DFT results

r2SCAN predicts that Al2InKTe4 in I422 has a net magnetization of 0.00 μB/atom.
Experimentally, Na2O11Ta4 (R-3c) has a density of 7.706 g/cm³ (natrotantite, calculated from X-ray cell). r2SCAN predicts that natrotantite (Na2O11Ta4) has a D_calc of 7.69 g/cm^3, a formation energy ΔEcp relative to the most competing phases of -7 meV/atom and an atomisation energy per atom of 6.83 eV atom⁻¹.
r²SCAN+U predicts that Ca2MnO6Zr in P21/c has a volume per atom of 11.6 Å^3/atom.
r2SCAN predicts that Co2HoSi2 (105) in I4/mmm (without spin polarization) has a surface energy γ of 2.06 J/m².